DFT results

According to PBEsol on r2SCAN+rVV10 geometries, substitutional hafnium at the Zr site in the 180° polarization domain wall lying on (010) in Pca2_1 Hf0.5Zr0.5O2 (cation-ordered (planes alternating along c), tetragonal pattern and polar-layer alignment preserved, q = 0 defect at (0.5, 0, 0.5) referred to the nonpolar parent cell, 53 Å² of boundary per defect) (remark: not checked against measurements) has a binding energy to the wall (positive if they attract) of 0.000 eV and a size of its energy difference between the two domains of 0.000 eV.